Task: estimate the PBEsol result for TiCaP₂O₈ in C2/m (ε_biax = +1.2% in the (100) plane).
Answer: mean atomic volume 12.4 Å³/atom